DFT results

formula & system & functional & remark & isotropic ¹⁷O hyperfine coupling [MHz] & principal ¹⁷O hyperfine value (smallest in size) [MHz] & principal ¹⁷O hyperfine value (middle in size) [MHz] & principal ¹⁷O hyperfine value (largest in size) [MHz] \\
\hline
low-density non-crystalline InGaZnO$_{4}$ (mass density 5.53 g/cm³) & O atom (neighbours Ga at 1.85 Å (which has 4 O), Ga at 1.86 Å (3 O), In at 2.22 Å (5 O); 3.1 Å from the defect) at an O vacancy (charge +1; the missing O was bonded to 2 In and 1 Ga; nearest metals Ga at 1.8 Å, In at 2.4 Å, In at 3.0 Å, Zn at 3.1 Å and In at 3.4 Å) & r²SCAN & not checked against measurements; a learned potential made the glass; it may ionize in a larger cell; this form is never the stable one in HSE06 & -78.1 & -71.7 & -72.0 & -90.6 \\